DFT results

formula & symmetry & system & method & remark & result \\
\hline
Cs3KAg2Sb2 & Pm & - & PBEsol & - & formation energy from the elements -0.38 eV per atom \\
orthorhombic AlZn$_5$Sr$_6$(100) & Cmmm, No. 65 & 8.1 Å thick & HSE06 & doubtful: it includes the strain energy of another functional's geometry & surface energy σ 0.58 J m-2 \\
AlSiO$_3$ & - & (10-10) thin film, ~8 Å thick, indexed on the ordered crystal's axes & r2SCAN & - & computed minimum vertical band gap 4.357 eV \\
monoclinic Ge$_3$SiC$_4$(010) & Cm, No. 8 & 9.8 Å thick & PBEsol & - & work function Φ 4.75 eV \\